Calculated properties

1. LiCoC2O6 in R-3: DFT-PBEsol Debye temperature from elastic constants 652.5 K
2. NpRh2Si2 in I4/mmm, No. 139: OFR2 calculated bandgap 0.00 eV